Simulation summary

* Ga1 N1 O1 Zn1 (010) [Pmc2_1], t_film = 5.6 Å: hybrid DFT (HSE06) surface energy 1.3 J/m²
* Ge13 Si1 [R3]: GFN1-xTB (tight binding) elastic constant C33 118.8 GPa, elastic constant C44 29.37 GPa, Poisson's ratio (Hill average) 0.295, Vickers hardness (empirical estimate) 4.872 GPa
* Ag2 Al1 Y3 (10-10) [P-3m1], t_film = 8.7 Å: hybrid DFT (HSE06) calculated band gap 0.0 eV
* Au1 Mg2 Rh1 [Fm-3m]: r2SCAN+SOC density of states within about 0.2 eV of the Fermi level 0.466 states/eV per atom, mean Fermi velocity 5.794 10⁵ m/s
* Co4 Cu1 Sc5 [P4/mmm]: r2SCAN+rVV10 energy of formation -0.3 eV per atom
* Sr2Au4InSi3 [P-4m2], Pt substituting for Au (site 1 of 3), 12.5% Pt: SCAN density of states within about 0.4 eV of the Fermi level 0.375 states/eV per atom
* Al1 Mo1, film with its surfaces parallel to the (100) planes, approximately 8 Å thick: DFT-LDA work function 4.4 eV
* Cu12 Ni1 Pt3 [Im-3m]: PET-OMat-S (machine-learned potential) bulk modulus 163 GPa
* Hf2 Se1, film with its surfaces parallel to the (0001) planes, approximately 12 Å thick: DFT (PBEsol) lattice constant a 3.399 Å, mean distance to the nearest neighbour 2.696 Å, height between the outermost atoms 9.738 Å
* Br2 Cl4 Ge1 Rb2 [I4/mmm], point defect V(Cl)^{0}, 36-atom host supercell: PBEsol0 calculated widest gap near the Fermi level 1.792 eV, calculated gap between filled and empty levels 1.312 eV, net spin moment of the cell 1 μB, largest spin moment on one atom 0.212 μB
* C2 Ge3 Si4 Sn1 [Cm], point defect Ge(C)^{0}, 30-atom host supercell: DFT (r2SCAN) density of states within about 0.4 eV of the Fermi level 0.129 states/eV per atom
* Cd1 Sn4 Te5 (110) [I4/mmm], t_film = 9.4 Å: hybrid DFT (HSE06) ionization potential 4.2 eV
* Sc2In3Ga3N8 [Cm], neutral In vacancy (site 2 of 3), 32-atom cell: HISS calculated widest gap near the Fermi level 1.958 eV, calculated gap between filled and empty levels 1.958 eV, net spin moment of the cell 3 μB, largest spin moment on one atom 0.748 μB
* Co6ZrSi4 [P-6m2], neutral Si vacancy (9-fold site), 33-atom cell, from the pure elements: PET-OMat-S (machine-learned potential) defect formation energy 4.1 eV
* S2 Sn1 Sr1 [Cm], point defect Ba(Sr), 25% Ba doping: B1WC calculated widest gap near the Fermi level 1.206 eV, calculated gap between filled and empty levels 1.206 eV
* C2 Nb2 Ti1 W1 [Pm], point defect Ti(i)^{0}, 24-site supercell, all Δμ = 0 relative to the elemental phases: hybrid DFT (HSE06) (remark: doubtful: it includes the strain energy of another functional's geometry) defect formation energy 5.2 eV
* Pd2 Sn3 Sr3 [C2/m]: hybrid DFT (HSE06) calculated band gap 0.0 eV
* K8Na3Tl13 [R-3m], Ba substituting for K (12-fold site), 1 in 8: rMS-RPBEl density of states within about 0.4 eV of the Fermi level 0.275 states/eV per atom
* Al2 Ge2 O8 Sr1 (10-11) [P-3], t_film = 11.9 Å: r2SCAN+D3(BJ)-ATM ionization potential 6.2 eV
* Pt1 Si2 Ti1 (100) [Pmn2_1], t_film = 4.0 Å: DFT (r2SCAN) work function 4.6 eV
* FeNb2Te3S3 [Cm]: rVV10 density of states within about 0.4 eV of the Fermi level 0.519 states/eV per atom, spin polarisation near the Fermi level -39.85 %, largest spin moment on one atom 2.196 μB
* Au2 Bi1 Sn1 (001) [Pmmn], t_film = 7.8 Å: hybrid DFT (HSE06) calculated band gap 0.0 eV
* K2 O6 Ru1 Sc1 [Fm-3m], point defect La(Sc), 1 of 4 replaced: OFR2 density of states within about 0.4 eV of the Fermi level 0.429 states/eV per atom
* Hg1 Pt1 (110) [P4/mmm], t_film = 16.8 Å: SG4 work function 4.6 eV